First-principles data

| Crystal | Space group | Method | Volume [Å³/atom] |
|---|---|---|---|
| Ta2V3Cu | R-3m | DFT (PBEsol) | 14.3 |
| Fe4PdPt4 | I4/mmm | EAM (force field) | 13.0 |